Computed values

Within collision theory for hard spheres 5 Å across, the gas-phase oxidative addition Ir(C2H4)Cp + H2 → IrH2(C2H4)Cp (remark: not checked against measurements; no saddle was found, and the real rate may be far lower; may be far slower at low pressure) is found to have a log10 of the upper-bound bimolecular rate constant in cm³/(molecule·s) at 100 °C (high-pressure limit) of -8.8, a log10 of the upper-bound bimolecular rate constant in cm³/(molecule·s) at 200 °C (high-pressure limit) of -8.8, a log10 of the upper-bound bimolecular rate constant in cm³/(molecule·s) at 300 °C (high-pressure limit) of -8.7 and a log10 of the upper-bound bimolecular rate constant in cm³/(molecule·s) at 400 °C (high-pressure limit) of -8.7.

Within rev-vdW-DF2, Br-precovered Mo(110) (5.3 Br per nm²) with adsorbed N2H4 (slab cell with a surface area of 1.12 nm²) (remark: the layer rearranges into a higher form than its reference, and a lower one may exist) is found to have a net charge of the adsorbed species by Bader analysis of 0.10 e, a change in surface work function after adsorption of -0.53 eV and a highest harmonic vibrational frequency of the adsorbate of 3364 cm-1.

An O atom (bonded to 1 In, 1 Ga and 1 Zn; 2.11 Å from the defect) at interstitial H (charge -1; as a hydroxyl; nearest metals Zn at 2.4 Å, Zn at 2.5 Å, Ga at 2.5 Å, Zn at 2.9 Å and Zn at 3.1 Å) in a-InGaZnO4 model prepared by cooling at 270 K/ps was studied in HSE06 on r²SCAN geometries (remark: such values missed their lab check; a learned potential made the glass; metals trap two of the electrons, and in HSE06 such forms are almost never as stable as charge +1), where its ¹⁷O quadrupolar coupling constant C_Q equals -3.82 MHz.

Within DD-PBE0 on HSE06 geometries, an Al_In center in bixbyite In2O3 (charge +1, spin 1/2, on the In site with 6 O at a mean 2.19 Å, about C2 symmetry, nucleus: In with 6 O at 2.13 to 2.25 Å, 4.21 Å from the atom with the most spin, mean of 2 alike) (remark: the isotropic part lacks core polarization) is found to have a ¹¹⁵In isotropic hyperfine constant of -8.34 MHz and a ¹¹⁵In dipolar hyperfine coupling T (A∥ = A_iso + 2T) of 0.27 MHz.

gaseous AsI3 (from the crystal with space group R-3, 2 formula units per primitive cell) was studied in rev-vdW-DF2 (remark: the crystal's bond lengths may be wrong, to judge by measurements), where its magnitude of the molecular dipole equals 0.75 D, its lowest harmonic frequency equals 60 cm-1 and its As-I bond length (avg.) equals 2.589 angstrom.

Within HSE06 (relaxed in HSE06), two H trapped at one O vacancy in amorphous In–Ga–Zn–O with an In:Ga:Zn cation ratio of 5:1:6 (over 7 sampled electron-trap-capable sites, EC − EF = 0 eV) (remark: a learned potential made the glass; not checked against measurements) is found to have a sites stable in the +2 charge state, as a share of all sites of 100 %.

Within HSE06 ΔSCF on r²SCAN+rVV10 geometries, an F atom (bonded to Cl, and to Hf of the surface) of intact adsorbed ClF3 on hydroxylated (-111) surface of monoclinic HfO2 with 2.3 terminal and 2.3 bridging OH groups per nm² (surface coverage 0.76 nm⁻²) (remark: not checked against measurements; partly dissociated, with a bond stretched by over 18%; at best metastable, as a reacted form is lower; less sure, as electrons probably drifted into a level that the hole pulls down) is found to have a F 1s XPS peak shift on the binding-energy scale (zero at F bonded to Cl in gas-phase ClF3, with its heavy neighbor 1.71 Å away) of -1.17 eV.

The reaction [C2H3O2]* + Mo(cht)(CO)3 → [C2H3O2]Mo(cht)(CO)2* + CO (Mo(cht)(CO)3 = tricarbonyl(cycloheptatriene)molybdenum) at a full inhibitor layer of acetic acid (bound by AcOH + NH2* → C2H3O2* + NH3; 4.3 per nm²), less one molecule per cell, on amorphous Si3N4 with 4.3 NH2 and 4.3 NH per nm² (1.16 nm² cell, gas at 10 Pa) was studied in transition-state theory on HSE06-D3(BJ)//r²SCAN+rVV10 (remark: not checked against measurements; an unconfirmed saddle; its edge-sharing tetrahedra may be unusually reactive; one patch of a glass that a learned potential made; the separated products may be too high; the slab has a lower form; with estimated vibrations), where its log10 of the net rate per site in s⁻¹ at 150 °C, ignoring competing reactions equals -11.7, its log10 of the net rate per site in s⁻¹ at 250 °C, ignoring competing reactions equals -9.7 and its log10 of the net rate per site in s⁻¹ at 350 °C, ignoring competing reactions equals -8.4.

Within HSE, a Pt_Ga center in monoclinic Ga2O3 (minimum-energy configuration at every charge state) (remark: not checked against measurements) is found to have a relaxation volume ΔV_rel of the 0 charge state of 6.0 Å³.

the gas-phase dissociation Zn(OEt)2⁻ → Zn(OEt) + OEt⁻ was studied in ωB97M-V//ωB97X-D3(BJ) (remark: not checked against measurements), where its dissociation energy (T = 0 K) equals 2.37 eV.

WHOCl3 adsorbed on the W (110) facet was studied in rev-vdW-DF2 (remark: some starts fell apart, so it may be short-lived), where its d_min(W_ads-W_surf) equals 2.58 angstrom, its shortest Cl–W bond length between adsorbate and surface equals 2.51 angstrom, its shortest H–W bond length between adsorbate and surface equals 1.90 angstrom, its shortest O–W bond length between adsorbate and surface equals 2.07 angstrom, its length of the longest W-Cl bond within the adsorbed species equals 2.50 angstrom and its W–H bond distance in the adsorbate equals 1.82 angstrom.

Sn substituting for Si at the Σ11 (113)[1-10] symmetric tilt grain boundary in fluorite CoSi2 (2.13 solute atoms per nm²) was studied in LAK + Landauer transport (remark: the same calculation in r2SCAN missed its lab check on pure metals' clean boundaries; may not be converged), where its additional specific resistance due to the solute equals 0.040 fΩ m², its RA equals 2.10 fΩ m², its ⟨R⟩, average electron reflection probability equals 62.6 % and its Landauer conductance per unit cross-sectional area equals 0.2976 ×10¹⁵ S/m².

Within r²SCAN on r²SCAN+rVV10 geometries, a C atom (in C2H5S; bonded to 3 H and C) of the adsorbed product of the step OH* + EtSH → SEt* + H2O on hydroxylated (001) surface of anatase TiO2 with 4.7 terminal OH groups per nm² (surface coverage 0.78 nm⁻²) (remark: the real surface's full reconstruction is left out; the product may have lower forms) is found to have a Bader charge on C in the ground state of 0.04 e, a Bader charge on core-ionised C, counting the hole's positive charge of -1.08 e and a Bader electron gain ΔN of the adsorbate in response to core ionization (overestimates the transferred charge) of 0.19.

gaseous FCN (name: cyanogen fluoride) was studied in PBE0-D3(BJ)//ωB97X-D3(BJ) (remark: not checked against measurements), where its vertical detachment energy (VDE) of the anion equals 2.59 eV.

Within ωB97X-D3(BJ), gaseous InMe2(SH)⁺ (doublet, cation of: dimethyl(sulfanyl)indium) is found to have a centre-to-ligand In–C distance of 2.096 angstrom, an In–S interatomic distance of 2.762 angstrom, a bond angle ∠(C–In–C) of 163 degrees and a C-In-S bond angle of 98 degrees.

Within scalar-relativistic r²SCAN, a neutral Li atom interacting with a neutral Ti atom in vacuum (lowest-lying state found, rV(r)/(Z_1Z_2) in atomic units) (remark: not checked against measurements; r2SCAN's free Ti atom has a configuration that isn't the lowest in CCSD(T)) is found to have a screening function φ(1.1 Å) of 0.0143, a screening function φ(1.2 Å) of 0.0102, a screening function φ(1.3 Å) of 0.00745, a screening function φ(1.4 Å) of 0.00560, a screening function φ(1.5 Å) of 0.00429 and a screening function φ(1.6 Å) of 0.00326.